DFT results

formula; symmetry; system; functional; mean distance to the nearest neighbour [Å]; mean distance from the Sn site to its 4 nearest neighbours [Å]
Sn5Se4Te; I-4m2; on the lattice of Pb5Se4Te; DFT (PBEsol); 2.953; 2.974